We ran r2SCAN on Ga<sub>5</sub>N<sub>2</sub>P<sub>2</sub>As (space group Imm2, no. 44) and found that its frequency of the lowest Γ-point optical mode (negative values denote imaginary frequencies) is 73.65 cm-1.
We ran MACE-MPA-0 (machine-learned potential) on Li<sub>2</sub>Tl<sub>2</sub>STe<sub>3</sub> (space group C2, no. 5) (-0.5% biaxial strain in the (001) plane) and found that its strain energy is 0.170 meV per atom and its mean in-plane stress (negative in compression) is -0.172 GPa.
When Ti<sub>5</sub>S<sub>2</sub>Se<sub>6</sub>Te<sub>2</sub> (space group P3m1, no. 156) is calculated with rVV10, the calculated VBM–CBM gap is 0.00 eV.
We ran HSE06 on BaAuO<sub>2</sub> (space group C2/m, no. 12) (on the lattice of CaAuO2) and found that its calculated E<sub>g</sub>^dir is 3.193 eV.